Calculated properties

Formula & Case & Theory & Remark & Result \\
\hline
amorphous ternary oxide containing indium and gallium in a mole ratio of 3 to 1 & O atom (bonded to 2 In and 2 Ga at 1.94 to 2.34 Å), non-defective cell, melt-quench realization 7 & LAK on r2SCAN geometries & such values missed their lab check; a learned potential made the glass & quadrupole coupling C_Q of ¹⁷O 2.07 MHz \\
monoclinic HfO$_2$ & defect pair of a W substitutional on Hf and a Hf vacancy, charge -3, spin 1/2, about C1 symmetry, nucleus: Hf with 7 O at 2.06 to 2.25 Å, 3.48 Å from the atom with the most spin & HSE06 hybrid DFT & hardly checked against measurements for such a metal; the isotropic part lacks core polarization & isotropic ¹⁷⁷Hf hyperfine coupling a 8.97 MHz; axial ¹⁷⁷Hf hyperfine coupling b (A∥ = a + 2b) -0.20 MHz \\
wurtzite GaN with 33.3% Nd on the cation sublattice & fully relaxed, single Ga$_{32}$Nd$_{16}$N$_{48}$ SQS & r2SCAN+rVV10 & - & mean Born effective charge of Ga (perpendicular to c) 2.74 e; mean Born effective charge of Ga (along c) 2.82 e; mean Born effective charge of Nd (perpendicular to c) 3.49 e; mean Born effective charge of Nd (along c) 3.65 e; mean Born effective charge of N (perpendicular to c) -2.99 e; mean Born effective charge of N (along c) -3.10 e \\
otherwise pristine GaP(110) surface & reaction AsH2* + H* → AsH* + H2(g) (elimination from an adsorbed fragment; the group's H leaves with the other site's H) at two bonded surface atoms (Ga-AsH2 and P-H), lateral cell size 1.25 nm² & RPBE//r2SCAN+rVV10 & not checked against measurements & reaction energy (to the separated products) 0.51 eV; reaction energy (to the adsorbed products, before desorption) 0.56 eV; desorption energy of the gaseous product -0.04 eV \\